Simulation summary

At the PET-OMAD-S (machine-learned potential) level, ThCr2Si2-type LaPd2As2 shows a mean atomic volume of 19.1 Å³/atom.

According to PET-MAD-S 1.6+D3(BJ) (machine-learned potential), CuAu-ordered Al0.5Ga0.5N in P-4m2 (+2% biaxial strain in the (001) plane) has a mean atomic volume of 11.0 Å³/atom.

According to optB88-vdW, IrO2 (iridium oxide) in P42/mnm (+1% biaxial strain in the (110) plane) has a near-Fermi-level density of states (DOS, window half-width ≈ 0.2 eV) of 0.510 states/eV per atom.

According to DFT (LDA), Cs2Zn3N2Te in P6/mmm has a lattice constant a of 6.250 Å, a unit cell dimension c of 6.564 Å, a volumetric mass density of 4.618 g/cc and a ⟨dNN⟩ of 2.399 Å.